First-principles data

PBEsol run on VZr2N3 [Amm2, No. 38], with the lattice vectors of Nb2VN3 finished: electron-phonon coupling strength λ = 0.522, mean free path of electrons at room temperature = 4.413 nm